DFT results

Calculations on α-cristobalite SiO2(101), reconstructed and bearing NH2, with 2.5 HF nm⁻² adsorbed (1.63 nm² slab cell) with r2SCAN+rVV10 (remark: from a provisional projection; the surface is metastable, as it has a lower form) yield an arithmetic mean of the F-Si ICOHP over added F atoms bonded to 1 Si of -8.98 eV and a mean fluorine–silicon bond order (ICOBI) for added fluorine bound to 1 Si of 0.66.